{"compound": "Ti2CoNi", "space_group": "P4/mmm", "method": "DFT-r2SCAN", "largest atomic moment [μB]": 1.47, "magnetisation [T]": 0.00, "size of the spin polarisation at Fermi level [%]": 0.00, "lead of parallel spins over the best other order [meV per magnetic atom]": -22}
{"compound": "K3AuGe4", "space_group": "Pmmn", "method": "DFT-r2SCAN", "density [g/cm³]": 4.14, "energy above competing phases [meV/atom]": -53, "cohesive energy [eV/atom]": 3.00}